Calculated properties

formula	symmetry	case	method	remark	γ$_{surf}$ [J/m2]	observed
fluorite ceria(111)	-	thickness t = 15.6 Å	LDA (VWN)	doubtful: it includes the strain energy of another functional's geometry	1.00	CeO2 (Fm-3m): mean surface energy = 1.16 J/m² (surface enthalpy, anhydrous surface, averaged over facets, calorimetry on nanoparticles)
CoPt$_{2}$O$_{6}$(10$\bar{1}$1)	P$\bar{3}$1m, #162	thickness t = 12.0 Å	DFT-r2SCAN	-	1.22	-